First-principles data

PBE+D3(BJ) predicts that neutral antisite molybdenum on the tungsten sublattice in WMoS$_3$Se (space group P3m1) (24-atom supercell) has a mean radial displacement of the defect's first coordination shell (positive outward) of -0.001 Å and a maximum host-atom displacement Δr$_{max}$ of 0.006 Å.
r²SCAN predicts that a neutral chlorine vacancy defect in high-pressure rhombohedral KO$_3$Cl (45-atom supercell) has a mean radial displacement of the defect's first coordination shell (positive outward) of -0.447 Å and a maximum host-atom displacement Δr$_{max}$ of 1.244 Å.
PBEsol predicts that a neutral bismuth vacancy defect in BiSc$_2$InN$_4$ (space group P4/mmm) (32-atom supercell) has a mean radial displacement of the defect's first coordination shell (positive outward) of 0.046 Å and a maximum host-atom displacement Δr$_{max}$ of 0.117 Å.
r²SCAN predicts that a neutral hafnium vacancy defect in HfTa$_2$ZrSi$_4$ (space group Pmm2) (32-atom supercell) has a mean radial displacement of the defect's first coordination shell (positive outward) of -0.065 Å and a maximum host-atom displacement Δr$_{max}$ of 0.249 Å.
PBE predicts that a neutral Hf vacancy in BaPbHf2O6 (space group Pmm2) (30-atom cell) has a mean radial displacement of the defect's first coordination shell (positive outward) of 0.123 Å and a maximum host-atom displacement Δr$_{max}$ of 0.984 Å.
PBEsol predicts that a neutral oxygen vacancy defect in B4 magnesium monoxide (36-atom supercell) has a mean radial displacement of the defect's first coordination shell (positive outward) of 0.006 Å and a maximum host-atom displacement Δr$_{max}$ of 0.052 Å.
r²SCAN predicts that a neutral Ga vacancy (site 4 of 4) in NaLiGa8 (space group C2/m) (30-atom cell) has a mean radial displacement of the defect's first coordination shell (positive outward) of -0.104 Å and a maximum host-atom displacement Δr$_{max}$ of 0.205 Å.
PBE gives a neutral O vacancy (site 3 of 3) in GeSi3O8 (space group Cmmm) (24-atom cell) a mean radial displacement of the defect's first coordination shell (positive outward) of -0.025 Å and a maximum host-atom displacement Δr$_{max}$ of 0.088 Å.
rev-vdW-DF2 gives a neutral chlorine vacancy defect in rhenium nitride tetrachloride (space group I4) (24-atom supercell) a mean radial displacement of the defect's first coordination shell (positive outward) of 0.330 Å and a maximum host-atom displacement Δr$_{max}$ of 0.346 Å.
PBE gives a neutral Co vacancy in TaNbCo4 (space group F-43m) (24-atom cell) a mean radial displacement of the defect's first coordination shell (positive outward) of -0.064 Å and a maximum host-atom displacement Δr$_{max}$ of 0.072 Å.
PBEsol predicts that a neutral zinc vacancy defect in indium gallium zinc oxide (space group R3m) (28-atom supercell) has a mean radial displacement of the defect's first coordination shell (positive outward) of 0.157 Å and a maximum host-atom displacement Δr$_{max}$ of 0.184 Å.
PBE predicts that a neutral germanium vacancy defect (site 6 of 6) in Ge$_5$Si (space group R3) (24-atom supercell) has a mean radial displacement of the defect's first coordination shell (positive outward) of -0.335 Å and a maximum host-atom displacement Δr$_{max}$ of 0.348 Å.
r²SCAN predicts that neutral antisite gold on the indium sublattice in Au$_2$InGa$_2$ (space group P6$_3$/mmc) (30-atom supercell) has a mean radial displacement of the defect's first coordination shell (positive outward) of -0.013 Å and a maximum host-atom displacement Δr$_{max}$ of 0.033 Å.
PBEsol predicts that a neutral oxygen vacancy defect (3-fold site) in InScO$_3$ (space group P6$_3$/mmc) (30-atom supercell) has a mean radial displacement of the defect's first coordination shell (positive outward) of -0.003 Å and a maximum host-atom displacement Δr$_{max}$ of 0.038 Å.
PBE gives a neutral Si vacancy (site 3 of 3) in W3MoSi8 (space group Immm) (36-atom cell) a mean radial displacement of the defect's first coordination shell (positive outward) of -0.034 Å and a maximum host-atom displacement Δr$_{max}$ of 0.143 Å.
PBEsol predicts that a neutral nitrogen vacancy defect in ordered Zr$_{0.5}$Ti$_{0.5}$N (space group P$\bar{6}$m2) (36-atom supercell) has a mean radial displacement of the defect's first coordination shell (positive outward) of 0.052 Å and a maximum host-atom displacement Δr$_{max}$ of 0.146 Å.
PBEsol predicts that a neutral niobium vacancy defect in Ti$_2$NbN$_3$ (space group I4/mmm) (30-atom supercell) has a mean radial displacement of the defect's first coordination shell (positive outward) of 0.016 Å and a maximum host-atom displacement Δr$_{max}$ of 0.107 Å.
r²SCAN gives neutral antisite indium on the scandium sublattice (site 3 of 3) in Sc$_5$InN$_6$ (space group P$\bar{3}$m1) (36-atom supercell) a mean radial displacement of the defect's first coordination shell (positive outward) of 0.063 Å and a maximum host-atom displacement Δr$_{max}$ of 0.063 Å.
PBEsol predicts that a neutral Si vacancy (next to 3 Ge and 1 Si) in Ge5Si2 (space group P-1) (28-atom cell) has a mean radial displacement of the defect's first coordination shell (positive outward) of -0.483 Å and a maximum host-atom displacement Δr$_{max}$ of 1.131 Å.
PBEsol predicts that a neutral oxygen vacancy defect (site 5 of 6) in CaZnO$_2$ (space group P3m1) (36-atom supercell) has a mean radial displacement of the defect's first coordination shell (positive outward) of -0.008 Å and a maximum host-atom displacement Δr$_{max}$ of 0.069 Å.
PBE gives neutral antisite lanthanum on the magnesium sublattice in Mg$_3$La$_3$TlGa$_2$ (space group P3) (27-atom supercell) a mean radial displacement of the defect's first coordination shell (positive outward) of 0.069 Å and a maximum host-atom displacement Δr$_{max}$ of 0.181 Å.
PBEsol predicts that a neutral La vacancy in LaYCuO4 (space group I4mm) (35-atom cell) has a mean radial displacement of the defect's first coordination shell (positive outward) of 0.103 Å and a maximum host-atom displacement Δr$_{max}$ of 0.174 Å.
PBEsol predicts that a neutral nitrogen vacancy defect (site 1 of 3) in Ta$_2$Mo$_2$CN$_3$ (space group P3m1) (32-atom supercell) has a mean radial displacement of the defect's first coordination shell (positive outward) of 0.017 Å and a maximum host-atom displacement Δr$_{max}$ of 0.081 Å.
rev-vdW-DF2 predicts that a neutral titanium vacancy defect in TiMoTe$_4$ (space group P$\bar{6}$m2) (24-atom supercell) has a mean radial displacement of the defect's first coordination shell (positive outward) of 0.015 Å and a maximum host-atom displacement Δr$_{max}$ of 0.033 Å.
PBE gives a neutral N vacancy in Zr2AlN (space group P63/mmc) (32-atom cell) a mean radial displacement of the defect's first coordination shell (positive outward) of 0.059 Å and a maximum host-atom displacement Δr$_{max}$ of 0.060 Å.
r²SCAN gives a neutral S-on-Se antisite in Cd4SSeTe2 (space group R3m) (32-atom cell) a mean radial displacement of the defect's first coordination shell (positive outward) of -0.079 Å and a maximum host-atom displacement Δr$_{max}$ of 0.103 Å.
PBE predicts that a neutral potassium vacancy defect in KInS$_2$ (space group R$\bar{3}$m) (28-atom supercell) has a mean radial displacement of the defect's first coordination shell (positive outward) of 0.019 Å and a maximum host-atom displacement Δr$_{max}$ of 0.123 Å.
r²SCAN predicts that neutral antisite rhodium on the silicon sublattice (5-fold site) in LaRhSi$_3$ (space group I4mm) (25-atom supercell) has a mean radial displacement of the defect's first coordination shell (positive outward) of 0.058 Å and a maximum host-atom displacement Δr$_{max}$ of 0.082 Å.
PBEsol gives neutral antisite zinc on the magnesium sublattice in ordered Mg$_{0.5}$Zn$_{0.5}$O (space group P$\bar{6}$m2) (32-atom supercell) a mean radial displacement of the defect's first coordination shell (positive outward) of 0.016 Å and a maximum host-atom displacement Δr$_{max}$ of 0.040 Å.
PBEsol predicts that a neutral F vacancy (2-fold site) in Y3SiF5 (space group P-62m) (27-atom cell) has a mean radial displacement of the defect's first coordination shell (positive outward) of 0.111 Å and a maximum host-atom displacement Δr$_{max}$ of 0.210 Å.
PBE predicts that neutral antisite magnesium on the gallium sublattice (4-fold site) in Mg$_2$Ga$_3$AlO$_8$ (space group Cm) (28-atom supercell) has a mean radial displacement of the defect's first coordination shell (positive outward) of 0.074 Å and a maximum host-atom displacement Δr$_{max}$ of 0.095 Å.
PBEsol gives a neutral Si vacancy (site 1 of 3) in SnSi3Ge4 (space group I212121) (32-atom cell) a mean radial displacement of the defect's first coordination shell (positive outward) of -0.284 Å and a maximum host-atom displacement Δr$_{max}$ of 0.396 Å.